Calculated properties

## Sn3Te4 (#166)
r2SCAN+rVV10 results
density of states within about 0.4 eV of the Fermi level: 0.462 states/eV per atom

## Sc2LaNO2 (#164)
OFR2 results
density of states within about 0.4 eV of the Fermi level: 0.243 states/eV per atom

## Mg2IrSi2 (P4/mbm), neutral Si-on-Mg antisite, 40-atom cell
OFR2 results
density of states within about 0.4 eV of the Fermi level: 0.195 states/eV per atom

## ZrNb2N3 (R32), C substituting for N, 4.17% C
N12 results
density of states within about 0.4 eV of the Fermi level: 0.356 states/eV per atom

## fluorite-type NiSi2, vanadium incorporated on the Si sublattice, V doping level: 3.85%
DFT (PBEsol) results
density of states within about 0.4 eV of the Fermi level: 0.351 states/eV per atom
spin polarisation near the Fermi level: 7.96 %
net spin moment of the cell: 1.382 μB
largest spin moment on one atom: 0.930 μB

## ZnTi4 (#139)
r2SCAN meta-GGA results
density of states within about 0.4 eV of the Fermi level: 1.151 states/eV per atom

## Pt2Te3 (#166), point defect Ga(Pt) (next to 6 Te), Ga doping level: 6.25%
r2SCAN meta-GGA results
density of states within about 0.4 eV of the Fermi level: 0.309 states/eV per atom

## hcp Ti, point defect Ga(Ti), Ga doping level: 2.08%
DFT (PBEsol) results
density of states within about 0.4 eV of the Fermi level: 1.247 states/eV per atom

## Fe5Ge (#164), neutral point defect Fe(Ge), 36-atom supercell
SOGGA results
density of states within about 0.4 eV of the Fermi level: 0.824 states/eV per atom
spin polarisation near the Fermi level: -15.76 %
net spin moment of the cell: 70.77 μB
largest spin moment on one atom: 2.473 μB

## Cu5Ag2Ni (#47)
r2SCAN+rVV10 results
density of states within about 0.4 eV of the Fermi level: 0.412 states/eV per atom

## Ga9Zr2Y (#123)
BEEF-vdW results
remark: doubtful
density of states within about 0.4 eV of the Fermi level: 0.387 states/eV per atom

## BiBa5As2 (#140), neutral point defect Vac(Ba) (4-fold site), 32-atom supercell
DFT (PBEsol) results
remark: doubtful: it relaxed to a cell whose proportions differ from the given one's by over 8%
density of states within about 0.4 eV of the Fermi level: 0.427 states/eV per atom

## MnW2Ti (#216)
r2SCAN meta-GGA results
density of states within about 0.4 eV of the Fermi level: 0.659 states/eV per atom

## Al3PdCa2 (#166), point defect In(Al), 1 out of 12
HISS results
density of states within about 0.4 eV of the Fermi level: 0.377 states/eV per atom

## Ir3Fe (#221), point defect Sb(Fe), 1 out of 8
BEEF-vdW results
density of states within about 0.4 eV of the Fermi level: 1.091 states/eV per atom
spin polarisation near the Fermi level: 18.31 %
net spin moment of the cell: 22.59 μB
largest spin moment on one atom: 2.804 μB

## Ir3RuY2Si4 (#21), point defect In(Si) (site 2 of 3), 1 out of 12
DFT (PBEsol) results
density of states within about 0.4 eV of the Fermi level: 0.494 states/eV per atom

## SnMn3Ge2 (#191)
AM05 results
density of states within about 0.4 eV of the Fermi level: 0.616 states/eV per atom
spin polarisation near the Fermi level: -12.30 %
largest spin moment on one atom: 2.101 μB

## Zn4PdPt3Ba2 (#115), neutral point defect H(i), 30-atom supercell
HSEsol results
density of states within about 0.4 eV of the Fermi level: 0.279 states/eV per atom

## delta-Cr, point defect Si(Cr) (14-fold site), 1 out of 32
r2SCAN-L results
density of states within about 0.4 eV of the Fermi level: 0.835 states/eV per atom

## CuSbAs2 (I-42d), Bi substituting for Sb, 1 in 8
HSE06 hybrid DFT results
density of states within about 0.4 eV of the Fermi level: 0.096 states/eV per atom

## SnAu4Sr2Ge3 (#115)
SG4 results
density of states within about 0.4 eV of the Fermi level: 0.392 states/eV per atom

## hcp Al (P63/mmc)
DFT (PBEsol) results
density of states within about 0.4 eV of the Fermi level: 0.424 states/eV per atom

## RhLaSr2 (#8), neutral point defect Vac(Rh), 36-atom supercell
r2SCAN meta-GGA results
density of states within about 0.4 eV of the Fermi level: 0.852 states/eV per atom

## Rh6FeNb (#123), neutral point defect Fe(Nb), 32-atom supercell
DFT (PBEsol) results
density of states within about 0.4 eV of the Fermi level: 0.951 states/eV per atom
spin polarisation near the Fermi level: 13.01 %
net spin moment of the cell: 17.71 μB
largest spin moment on one atom: 3.039 μB